Calculated properties

* amorphous InGaZnO4 of low density (4.75 g/cm³), 96 O atoms, defect-free, quenched sample 8: DFT-r2SCAN (remark: such values missed their lab check; a learned potential made the glass) all-site mean magnitude of C_Q (e²qQ/h) for ¹⁷O 4.45 MHz, mean abs(C_Q) of ¹⁷O (74 sites, O–metal CN = 3) 4.91 MHz, mean abs(C_Q) of ¹⁷O (22 sites, O–metal CN = 4) 2.91 MHz